Calculated properties

We ran r²SCAN on the Nb-Co-Sn compound NbCoSn [F-43m] and found that its rms displacement along one axis at 298 K (Nb) is 0.060 Å, its rms displacement along one axis at 298 K (Co) is 0.062 Å and its rms displacement along one axis at 298 K (Sn) is 0.063 Å. We ran r²SCAN on HoNiBi [F-43m] and found that its rms displacement along one axis at 298 K (Ho) is 0.074 Å, its rms displacement along one axis at 298 K (Ni) is 0.084 Å and its rms displacement along one axis at 298 K (Bi) is 0.072 Å. When K<sub>4</sub>ZrTe<sub>4</sub> (potassium zirconium telluride) [P4<sub>2</sub>/nmc] is calculated with r2SCAN+rVV10, the rms displacement along one axis at 298 K (K) is 0.196 Å, the rms displacement along one axis at 298 K (Zr) is 0.142 Å and the rms displacement along one axis at 298 K (Te) is 0.182 Å. We ran r²SCAN on Sr<sub>3</sub>SeO<sub>6</sub> [P2<sub>1</sub>/c] and found that its rms displacement along one axis at 298 K (Sr) is 0.089 Å, its rms displacement along one axis at 298 K (Se) is 0.060 Å and its rms displacement along one axis at 298 K (O) is 0.104 Å. When SrMg<sub>2</sub>BiSb (strontium magnesium bismuth antimonide) [P3m1] is calculated with r2SCAN+rVV10, the rms displacement along one axis at 298 K (Sr) is 0.109 Å, the rms displacement along one axis at 298 K (Mg) is 0.113 Å, the rms displacement along one axis at 298 K (Bi) is 0.101 Å and the rms displacement along one axis at 298 K (Sb) is 0.098 Å. When Cu<sub>2</sub>MgO<sub>4</sub> (copper magnesium oxide) [I4<sub>1</sub>/amd] is calculated with r²SCAN, the rms displacement along one axis at 298 K (Cu) is 0.081 Å, the rms displacement along one axis at 298 K (Mg) is 0.090 Å and the rms displacement along one axis at 298 K (O) is 0.094 Å. We ran r2SCAN+rVV10 on the Li-Ca-Bi compound LiCaBi [Pnma] and found that its rms displacement along one axis at 298 K (Li) is 0.137 Å, its rms displacement along one axis at 298 K (Ca) is 0.112 Å and its rms displacement along one axis at 298 K (Bi) is 0.099 Å. We ran r2SCAN+U on La<sub>2</sub>CuFeO<sub>6</sub> (lanthanum copper iron oxide) [R-3] and found that its rms displacement along one axis at 298 K (La) is 0.074 Å, its rms displacement along one axis at 298 K (Cu) is 0.056 Å, its rms displacement along one axis at 298 K (Fe) is 0.059 Å and its rms displacement along one axis at 298 K (O) is 0.093 Å.